DFT results

With r2SCAN on r2SCAN+rVV10 geometries, we obtain for a surface O atom (bonded to Ga, and to C of the adsorbate; 0.1 Å below the adsorbate-free surface's top heavy atom) beside reacted hexafluorobutadiene (split into F (on Ga) and C4F5 (on Ga and O)) on bare β-Ga2O3 (010) surface (coverage 0.73 per nm²) (remark: the surface is metastable, as it has a lower form; other products may be lower) an initial-state Bader charge of O (no core hole) of -1.25 e and a QTAIM charge of O in the presence of the core hole, including the hole's charge of -0.74 e.
With r2SCAN+rVV10, we obtain for the band of the O-H stretch of hydrogen-bonded OH bonded to two Hf (2 modes per cell) at the reacting site before the step O-H* + SiCl4 → O-SiCl3* + HCl on hydroxylated m-HfO2(-111) with 2.3 terminal and 2.3 bridging OH groups per nm² (1.3 nm² cell) (remark: such values missed their lab check in r2SCAN+rVV10) an intensity-weighted band center in the harmonic approximation of 3110 cm-1 and a harmonic vibrational frequency upon H-to-D isotopic substitution of 2269 cm-1.
Calculations on an O atom (bonded to 1 Si at 1.59 Å and 1 Hf at 2.03 Å with an angle of 119°; 2.6 Å from the defect's centre; 1.1 Å into the amorphous SiO2 from the interface) at an O vacancy with added N (charge +1; 0.6 Å into the orthorhombic Hf0.5Zr0.5O2 from the interface) in a stack of orthorhombic Hf0.5Zr0.5O2(100) on amorphous SiO2 with r2SCAN ΔSCF on HSE06 geometries (remark: atoms' shifts narrowly missed their lab check; one small model of the interface; the alloy is an ordered stand-in; includes a wider rearrangement of the stack; includes this model's interface dipole) yield a ΔE_B(O 1s) relative to the mean defect-free o-Hf0.5Zr0.5O2 line of 0.36 eV.
Calculations on zinc blende AlN with Sr on 16.7% of the cation sites and Ti on 16.7% of the cation sites (stress-free, one quasi-random Al32Sr8Ti8N48 cell) with LDA (remark: the same calculation in HSE06 missed its lab check) yield a calculated bandgap energy (counting any defect levels) of 1.38 eV.
With PBEsol on HSE06 geometries, we obtain for Y on Al's site in wurtzite AlN (P63mc) (charge +1, spin 1/2, about Cs symmetry, nucleus: N with 3 Al at 1.85 to 1.88 Å and 1 Y at 2.14 Å, 3.68 Å from the atom with the most spin, mean of 2 alike) a ¹⁴N isotropic hyperfine coupling constant of 0.76 MHz, a ¹⁴N anisotropic hyperfine constant b (A∥ = a + 2b) of 2.37 MHz, a ¹⁴N quadrupole coupling constant e²qQ/h of -0.82 MHz and a local spin population from Voronoi analysis of 0.051 electrons.
With r2SCAN with HSE06 band edges, we obtain for Cl on S's site in zinc-blende ZnS (F-43m) (with the pure elements as reservoirs) (remark: not checked against measurements) a formation energy with the Fermi level at midgap of 0.12 eV and a ground-state defect charge for E_F − E_V = E_g/2 of 1 e.
Calculations on a loss peak (mostly the O-H stretch of hydrogen-bonded OH bonded to Si; the lower in wavenumber of 2 such) in the infrared difference spectrum (after less before, reacting groups only, field normal to the surface, 20 cm-1 line width) of the step B-O-H* + HfCl4 → B-O-HfCl3* + HCl (earlier: BCl3 binds at O-H and loses Cl as HCl, then H2O replaces the grafted group's Cl with OH, releasing HCl (twice)) on low-cristobalite SiO2(101) (single-silanol coverage: 4.9 nm⁻²) (1.6 nm² cell) with r2SCAN+rVV10 (remark: not checked against measurements; the product may have lower forms) yield an IR intensity loss per cell (equivalent single line of the same peak height) of 81 km/mol.
Calculations on a tantalum-for-aluminum substitution (Ta_Al) in alpha-aluminium oxide (R-3c) (charge -3, spin 1/2, about C1 symmetry, nucleus: Al with 5 O at 1.82 to 2.10 Å, 2.52 Å from the atom with the most spin) with HSE06 (remark: this charge is never the stable one; the isotropic part lacks core polarization) yield a ²⁷Al principal hyperfine constant A_ii (smallest in magnitude) of 65.3 MHz, an aluminum-27 A-tensor principal value ranked second by magnitude of 66.5 MHz and an aluminum-27 A-tensor principal value with the largest magnitude of 82.2 MHz.
With LAK on r2SCAN+rVV10 geometries, we obtain for 2H-WS2 (P63/mmc) with I on 6.25% of the S sites (2.3×10²¹ cm⁻³) (bulk layered crystal, periodic array of neutral dopants, at the undoped r2SCAN+rVV10 lattice, no spin-orbit coupling) (remark: not checked against measurements; the sampled k-points may miss some valleys) a Fermi level position above the CBM (pristine host, same electron density, compensating jellium) of 0.267 eV.
With PW6B95-D3(BJ)//ωB97X-D3(BJ), we obtain for the gas-phase abstraction Mo((CH3)3CN)2(N(CH3)2)2 + CH3 → Mo((CH3)3CN)2(CH3NCH2)(N(CH3)2) + CH4 (remark: the same calculation in ωB97M-V missed its lab check on transition metals' reaction enthalpies) a 298 K reaction enthalpy of -79.7 kJ/mol.
With r2SCAN, we obtain for an In atom (bonded to 6 O; 3.70 Å from the defect) at an O vacancy (charge +2; the missing O was bonded to 3 In; nearest metals In at 2.3 Å, In at 2.3 Å, In at 2.4 Å, Zn at 3.1 Å and In at 3.6 Å) in a-In-Zn-O (cation ratio In:Zn = 2:1) (remark: not checked against measurements; a learned potential made the glass; without the cell's charged background, about 0.2 eV higher per unit of positive charge; with the core hole its sign may differ) an initial-state ΔBE(In 1s) vs. the In mean in the defect-free film of 0.21 eV and an initial-state In 1s core-level binding energy shift relative to the same atom in the defect-free structure of 0.10 eV.
With r2SCAN, we obtain for an O atom (bonded to 2 Ga and 1 Zn; 2.81 Å from the defect) at interstitial H (charge +1; as a hydroxyl; nearest metals Ga at 2.3 Å, Ga at 2.4 Å, Zn at 2.5 Å, Zn at 2.9 Å and Ga at 3.1 Å) in a-In–Ga–Zn–O with cation ratio In:Ga:Zn = 1:3:2 (remark: such values missed their lab check; a learned potential made the glass; includes a lasting rearrangement of the glass) a NQCC C_Q for ¹⁷O of 5.69 MHz and an asymmetry parameter of the nuclear quadrupole interaction of 0.57.